DFT results

Formula & Symmetry & System & Functional & Remark & Mean atomic volume [Å^3/atom] \\
\hline
CoYGeSi & Cmcm, no. 63 & - & DFT-r2SCAN & - & 16.7 \\
Sc$_2$SbS & R-3m, no. 166 & - & DFT-PBEsol & - & 20.4 \\
Cd$_3$MnMg$_4$S$_4$Te$_4$ & Cm, no. 8 & +4.5% uniaxial strain along [010] & MACE-MPA-0+D3(BJ) (machine-learned potential) & - & 28.5 \\
Cu$_2$SrSiS$_4$ & P-42c, no. 112 & at 1.5 GPa & PET-OMat-S (machine-learned potential) & - & 21.0 \\
Au$_4$NbMg$_3$ & P4/mmm, no. 123 & - & DFT-r2SCAN & - & 17.4 \\
Pd$_9$Fe$_7$ & I4/mmm, no. 139 & - & DFT-PBEsol & not the ground state & 13.4 \\
CoFe$_3$Zr$_2$ & P6$_3$/mmc, no. 194 & - & DFT-PBEsol & - & 13.6 \\
LiH$_3$NCl & P2$_1$, no. 4 & - & rev-vdW-DF2 & - & 11.7 \\
C$_{10}$H$_8$I$_2$F$_2$N$_2$Pt & P-1, no. 2 & at 0.5 GPa & rVV10 & - & 12.8 \\
NbLu$_2$NaO$_6$ & R3, no. 146 & R3 order with 12% unlike pairs & MACE-MPA-0 (machine-learned potential) & - & 14.1 \\
TaAlN$_2$O & P4mm, no. 99 & at 10 GPa & DFT-HSE06 & - & 12.7 \\
Ti2W5 & Fmmm & -1.5% biaxial strain in the (001) plane & PET-OMat-S (machine-learned potential) & - & 16.0 \\
Ga$_4$In$_2$Te$_5$Se & Cm, no. 8 & -3% biaxial strain in the (010) plane & rev-vdW-DF2 & - & 30.0 \\
Rh$_8$Ru & I4/mmm, no. 139 & -1% biaxial strain in the (001) plane & GFN1-xTB (tight binding) & - & 14.1 \\
ordered Ge$_{0.5}$Si$_{0.5}$O$_2$ & Cc, no. 9 & - & DFT-r2SCAN & - & 18.4 \\
InPd$_5$Zr$_4$ & P4/mmm, no. 123 & - & DFT-PBEsol & - & 18.0 \\
C10H10Br6IN2P & C2/m & - & rVV10 & - & 15.9 \\
Fe$_2$NbBa$_3$S$_9$ & P-3m1, no. 164 & - & DFT-PBEsol & - & 20.7 \\
PbCs$_2$Ge$_2$Te$_4$ & C2/m, no. 12 & - & DFT-r2SCAN & - & 38.0 \\
Ni$_7$PtCoFe$_3$ & Pmmm, no. 47 & - & EAM (force field) & - & 11.3 \\
TcRb$_2$CsO$_4$ & I-4, no. 82 & - & r2SCAN-L & - & 22.0 \\
IrLaCa$_2$ & Cmcm, no. 63 & - & SevenNet-0 (machine-learned potential) & - & 31.7 \\
ordered Hf$_{0.8}$Zr$_{0.2}$S$_2$ & P-3m1, no. 164 & - & rev-vdW-DF2 & - & 22.0 \\
NiPtCo$_2$Si$_2$ & P-4m2, no. 115 & - & DFT-HSE06 & - & 12.6 \\